Computed values

crystal  space group  case  theory  remark  computed band gap [eV]  lab value
ordered CuInTe₀.₇₅Se₀.₂₅S  P1  -  DFT (r2SCAN)  doubtful: so small a gap may close between the k-points  0.0  -
C₆FeN₆Sn₂  P3̄  -  r2SCAN+D3(BJ)  -  3.8  -
Al₂La₃Mg  P3̄m1  -  SOGGA  -  0.0  -
ordered TaW₄.₅Mo₀.₅  -  (101̄0) thin film, around 8 Å thick, {211} surface in the parent cubic setting, substitutional Nb on the outermost W sites  HSE12s  -  0.0  -
ordered RbInSe₀.₅S₁.₅  Pm  -  GW (G0W0 from r2SCAN)  -  2.7  -
Ni₅PdSe₅Te₃  Cm  -  mBEEF  -  0.0  -
(110) AgPtY₂ surface  P4/mmm  d_slab = 9.9 Å  HSEsol  -  0.0  -
NbScSi  I4/mmm  -  hybrid DFT (HSE06)  -  0.0  -
ordered Mg₀.₂₅Zn₀.₇₅Te  -  (112̄0) thin film, thickness ~11 Å, Se replacing the outermost Te atoms  optPBE-vdW  -  2.0  -
Ta2NbW3  Cmmm  (010) surface, 6.8 Å film  HSE12  -  0.0  -
Zr4CoPd  P4/mcc  -  DFT-PBEsol  -  0.0  -
(001) GdSbSc surface  P4/nmm  d_slab = 8.2 Å  PBEsol+SOC  -  0.0  -
(111) dinickel silicide surface  Fm3̄m  d_slab = 9.1 Å  DFT-PBEsol  -  0.0  bulk Ni2Si (Pnma): band gap 0 eV (metallic, no gap)
(101) Al₃Co₂Ni surface  P4/mmm  d_slab = 10.7 Å  hybrid DFT (HSE06)  -  0.0  -
In3AsSSe2  Pmn21  (100) surface, 6.2 Å film  HISS  -  2.2  -
Hf₄In₅Mg  P4/mmm  -  hybrid DFT (HSE06)  -  0.0  -